DFT results

With PBEsol ΔSCF on r2SCAN+rVV10 geometries, we obtain for a surface Ir atom (bonded to H and 9 Ir, and to N of the adsorbate; 0.3 Å above the adsorbate-free surface's top heavy atom) beside the adsorbed product of the step NH2* → NH* + H* (earlier: NH2 is adsorbed alone) on bare Ir(111) (coverage 0.98 per nm²) (remark: the product may have lower forms) a binding energy of the Ir 4f7/2 photoemission line (zero at the Fermi level, calibrated using one measured line) of 60.83 eV and an Ir 4f7/2 relative binding energy (substrate line set to zero) of 0.02 eV.